Calculated properties

We ran PBEsol on the Sn–Li complex (Sn_Ge–Liᵢ) in Ge (at the measured lattice, charge +1, C2v symmetry, local vibrational mode: the highest of 3) and found that its harmonic wavenumber (64-site cell, one k-point) is 366 cm-1. When Hf on Al's site next to interstitial O in α-Al2O3 [R-3c] (charge +2, C1 symmetry, local vibrational mode: the only one, mainly a stretch of O-O) is calculated with PBEsol at r2SCAN's lattice (remark: its lab check passed, but had no case like this), the harmonic wavenumber is 1019 cm-1. When the C–P complex (C_Si–P_Si) in zinc-blende SiC (3C polytype, charge +1, Cs symmetry, local vibrational mode: the highest of 6, mostly of atoms other than the defect's C and P, in a phonon gap) is calculated with r²SCAN (remark: its lab check passed, but had no case like this), the harmonic wavenumber is 721 cm-1 and the harmonic wavenumber (¹³C in place of ¹²C at a C 1.69 Å from the defect's C) is 716 cm-1. We ran r2SCAN+rVV10 on a gain peak (mostly the O-H stretch of hydrogen-bonded OH bonded to Si; the higher in wavenumber of 2 such) in the infrared difference spectrum (after less before, reacting groups only, field normal to the surface, 20 cm-1 line width) of the step O-H* + SiMe3(OEt) → O-SiMe2(OEt)* + CH4 on amorphous SiO2 with 4.1 OH per nm² (1.5 nm² cell) (remark: such values missed their lab check in r2SCAN+rVV10; one small patch, and a learned potential made the glass; the product may have lower forms) and found that its harmonic wavenumber is 3483 cm-1.